With MACE-MPA-0 (machine-learned potential), we obtain for the (100) surface of BaCu2HfSe4 (I222) (12.6 Å film) a surface energy of 0.3 J/m².
With PET-OMAD-S (machine-learned potential), we obtain for the (10-10) surface of AuIn2Sn2Sb (R-3m) (9.2 Å film) a surface energy of 0.4 J/m².
With MACE-MPA-0 (machine-learned potential), we obtain for PdNi$_{2}$Sn$_{4}$(10$\bar{1}$1) (R$\bar{3}$m) (10.6 Å thick film) a surface energy of 0.8 J/m².
Calculations on Mg$_{5}$ZnO$_{6}$(110) (P$\bar{4}$m2) (11.9 Å thick film) with DFT (r2SCAN) yield a surface energy of 1.1 J/m².
With DFT (r2SCAN), we obtain for the (100) surface of YPd2Ge2 (I4/mmm) (6.3 Å film) a surface energy of 1.5 J/m².
Calculations on the (010) surface of ScZr4In (Cmmm) (14.1 Å film) with PET-OMat-S (machine-learned potential) yield a surface energy of 1.6 J/m².
With DFT (r2SCAN), we obtain for RuTlTeO$_{6}$(11$\bar{2}$0) (P312) (10.5 Å thick film) (remark: doubtful: it includes the strain energy of another functional's geometry) a surface energy of 0.7 J/m².
Calculations on Hf$_{4}$MoGe$_{3}$(101) (I4/mcm) (7.0 Å thick film) with PET-OMAD-S (machine-learned potential) yield a surface energy of 1.9 J/m².
Calculations on InGaTe$_{3}$(010) (Cc) (19.2 Å thick film) with DFT (r2SCAN) yield a surface energy of 0.3 J/m².
Calculations on PdTeSe(010) (P2$_{1}$/m) (5.9 Å thick film) with DFT (r2SCAN) yield a surface energy of 0.7 J/m².
With hybrid DFT (HSE06), we obtain for NbVSb$_{4}$(010) (Cm) (7.2 Å thick film) (remark: doubtful: it includes the strain energy of another functional's geometry) a surface energy of 1.3 J/m².
Calculations on NaBC(11$\bar{2}$0) (P6$_{3}$/mmc) (5.6 Å thick film) with r²SCAN+D3(BJ)-ATM yield a surface energy of 1.7 J/m².
With DFT (r2SCAN), we obtain for a (001) slab of RbSrCl3 (rubidium strontium chloride) (Pnma) (7.6 Å thick film) a surface energy of 0.3 J/m².
Calculations on WSiC$_{2}$(11$\bar{2}$0) (R3m) (9.3 Å thick film) with DFT (LDA) (remark: doubtful: it includes the strain energy of another functional's geometry) yield a surface energy of 2.3 J/m².
With HISS, we obtain for BaZn$_{2}$InSn(100) (P4/nmm) (7.0 Å thick film) (remark: doubtful: it includes the strain energy of another functional's geometry) a surface energy of 0.8 J/m².
With DFT (PBEsol), we obtain for the (110) surface of V4Fe5Ga (P4/mmm) (4.0 Å film) (remark: doubtful) a surface energy of 2.5 J/m².
With hybrid DFT (HSE06), we obtain for the (10-10) surface of VIrGa (P-62m) (12.4 Å film) (remark: doubtful: it includes the strain energy of another functional's geometry) a surface energy of 2.7 J/m².
Calculations on Nb$_{5}$Mo$_{4}$Ru(101) (P4/mmm) (12.5 Å thick film) with r²SCAN+SOC (remark: doubtful: it includes the strain energy of another functional's geometry) yield a surface energy of 3.1 J/m².
With DFT (PBEsol), we obtain for the (100) surface of Ga3NAsSb (Imm2) (5.6 Å film) a surface energy of 0.6 J/m².
With hybrid DFT (HSE06), we obtain for Zr$_{2}$Ti$_{2}$N$_{3}$(110) (C2/m) (9.0 Å thick film) (remark: doubtful: it includes the strain energy of another functional's geometry) a surface energy of 2.5 J/m².
Calculations on Au$_{2}$ZnGa$_{2}$(0001) (P$\bar{3}$m1) (10.5 Å thick film) with DFT (r2SCAN) yield a surface energy of 0.6 J/m².
Calculations on MgZn$_{3}$O$_{4}$(100) (I4/mmm) (4.3 Å thick film) with HISS (remark: doubtful: it includes the strain energy of another functional's geometry) yield a surface energy of 0.9 J/m².
Calculations on Y$_{2}$CoAl$_{4}$Ge$_{2}$(001) (I4/mmm) (9.7 Å thick film) with N12 yield a surface energy of 1.2 J/m².
With DFT (r2SCAN), we obtain for CuInSn(11$\bar{2}$0) (R$\bar{3}$m) (6.7 Å thick film) a surface energy of 0.7 J/m².